DFT results

crystal & case & theory & remark & result \\
\hline
bromellite (BeO) & migration of the arsenic interstitial, path: the lowest for long-range travel, charge -1 & HSE & not checked against measurements & migration barrier 1.06 eV \\
gaseous GaMe(NHMe)⁺ & singlet, cation of: methyl(methylamido)gallium & ωB97X-D3(BJ) & - & center–ligand internuclear distance R(Ga–C) 1.902 Å; d(Ga–N) 1.747 Å; C–Ga–N interatomic angle 179 ° \\
adsorbate-free Mo (110) facet & O atom (bonded to C, and to 3 Mo of the surface) of intact adsorbed acetone, adsorbate coverage of 0.89 per nm² & RPBE ΔSCF on r2SCAN+rVV10 geometries & not checked against measurements & core-level O 1s binding-energy shift (relative to O bonded to C in gaseous acetone, after adding the adsorbate-free surface's work function) -1.47 eV \\
bixbyite In$_{2}$O$_{3}$ & C$_{\mathrm{O}}$ center, charge +2, C1 symmetry, local vibrational mode: the highest of 3, mainly a stretch of O-C & r²SCAN & its lab check passed, but had no case like this & harmonic isotopic shift Δν relative to ¹²C on ¹³C labeling of the defect's C atom -35.1 cm-1; ¹⁶O → ¹⁸O isotope shift of the harmonic frequency for an O atom 1.27 Å from the defect C atom -28.8 cm-1 \\
pair of neutral He and Si atoms in vacuum & lowest-energy state found, zero impact parameter, as a function of c.m. collision energy & scalar-relativistic ωB97M-V & not checked against measurements & minimum approach distance at an energy of 1 eV 1.550 Å; minimum approach distance at an energy of 3 eV 1.248 Å; minimum approach distance at an energy of 10 eV 0.975 Å; minimum approach distance at an energy of 30 eV 0.754 Å; minimum approach distance at an energy of 100 eV 0.522 Å; minimum approach distance at an energy of 300 eV 0.3162 Å \\
reaction Co(iPr-amd)* → Co(CH3CH(CH3)NC(CH3)NC(CH3)CH3)* + H* on Co/Si-terminated CoSi(100) & iPr-amd: N,N'-diisopropylacetamidinate & rev-vdW-DF2 & the barrier may be too low, as DFT didn't follow the whole path & length of the breaking C-H bond in the transition state 1.82 Å; modulus of the imaginary harmonic frequency of the transition structure on a rigid slab 224 cm-1; Q$_{ads}$^TS (Bader, net) -0.33 e; ZPE correction to E$_{a}$,fwd -0.20 eV \\
Si adatom on HfSi(110) (FeB-type, Hf/Si-terminated) & bulk-terminated surface & GGA-PBEsol & the same calculation in r2SCAN missed its lab check on pure metals' adatoms; another, rearranged cut of this plane is lower; this ideal face wouldn't be stable in equilibrium & E$_{m∥}$, migration barrier in the [001] direction 1.63 eV; migration barrier perpendicular to [001] 1.56 eV \\
InGaZnO$_{4}$ in a low-density amorphous state at 5.53 g/cm³ & Zn atom (bonded to 4 O; 2.96 Å from the defect) at interstitial H (charge +1; as a hydroxyl; nearest metals Zn at 2.5 Å, Ga at 2.7 Å, In at 2.8 Å, Zn at 2.9 Å and Zn at 3.0 Å) & r²SCAN & such values missed their lab check; a learned potential made the glass & ⁶⁷Zn quadrupole coupling constant (C_Q) -24.2 MHz; EFG tensor asymmetry 0.31 \\